DFT results

| Crystal | Symmetry | Case | Functional | Result |
|---|---|---|---|---|
| rock-salt indium phosphide | - | nitrogen substitutional on phosphorus, site fraction 1/16 | HSEsol | density of states within about 0.4 eV of the Fermi energy 0.297 states/eV per atom |
| tetragonal V5Cr4 | No. 139 | - | r2SCAN+rVV10 | enthalpy of formation 0.03 eV atom⁻¹ |
| orthorhombic Sr2CuNi3Sb4 | No. 21 | cobalt substitutional on nickel (5-fold site), site fraction 1/9 | PET-OMat-S (machine-learned potential) | substitutional energy 0.53 eV |
| rhombohedral Sn2Si4CGe5 | No. 146 | - | r²SCAN | enthalpy of formation 0.24 eV atom⁻¹ |
| monoclinic ZrV6MnFe | No. 8 | - | r²SCAN | density 6.984 g/cc; average nearest-neighbor distance ⟨dNN⟩ 2.497 Å; lattice constant a 9.635 Å; b 2.952 Å; c-axis lattice parameter 9.083 Å; angle β between the conventional lattice vectors a and c 110.9 degrees |
| tetragonal Nb3C2 | No. 127 | - | RPA@r2SCAN | enthalpy of formation -0.28 eV atom⁻¹ |
| monoclinic Fe2PdNi6 | No. 12 | (001) surface, film thickness 7.1 Å | HSE06 | density of states within about 0.2 eV of the Fermi energy 0.263 states/eV per atom; near-EF spin polarization -8.99 %; largest single-site spin moment (m_max) 3.426 μB |
| ZrPdSb | Pnma | neutral Zr-on-Pd antisite, 24-atom cell | PBEsol | density of states within about 0.4 eV of the Fermi energy 0.578 states/eV per atom |